We ran r2SCAN+rVV10 on an interstitial O atom in alpha-GeSe and found that its distance from the O atom to its nearest neighbour, Ge (charge 0) is 1.75 Å and its distance from the O atom to its nearest neighbour, Ge (charge -2) is 1.89 Å.